First-principles data

Na₂Lu₂B₂TeO₁₀ (P2₁/c) was studied in DFT-r2SCAN, where its d_NN(B–O) equals 1.35 Å, its d_NN(Te–O) equals 1.90 Å, its d_NN(Lu–O) equals 2.15 Å and its d_NN(Na–O) equals 2.32 Å.

Within DFT-r2SCAN, CaRhO₃ (P2₁/m) is found to have a N(E_F) of 0.20 per eV per atom.

Within r²SCAN+rVV10 shifted to the HSE06 gap, CsKBe2Cl6 (C2/c) is found to have a refractive index at 589 nm at 35° to the c axis of 1.53, a n_b(589 nm) of 1.58 and a n(589 nm) at 55° from the a axis of 1.59.

Ca₂SnTe₃ (P-3m1) was studied in r²SCAN+rVV10, where its electron effective mass m* equals 0.44 m_0.

La₃InSe₆ (Cmc2₁) was studied in r²SCAN with spin–orbit coupling, where its valence-band spin-splitting energy equals 0.00 meV, its valence-band spin-splitting strength α_v equals 0.05 eV Å and its conduction-band spin splitting Δ_c equals 1 meV.

Within DFT-r2SCAN, TiNb₅C₆ (C2/m) is found to have a N(E_F) of 0.35 per eV per atom.

Within DFT-r2SCAN, NiCr₃S₆ (R-3) is found to have a nickel 3d occupation number per atom of 8.5, a mean energy of the filled nickel 3d states measured from the Fermi level of -2.31 eV, a chromium 3d occupation number per atom of 4.8, a mean energy of the filled chromium 3d states measured from the Fermi level of -2.16 eV, a sulfur 3p occupation number per atom of 4.6 and a mean energy of the filled sulfur 3p states measured from the Fermi level of -3.08 eV.

LaSbSe (P4/nmm) was studied in DFT-HSE06, where its calculated band gap E_g equals 0.00 eV.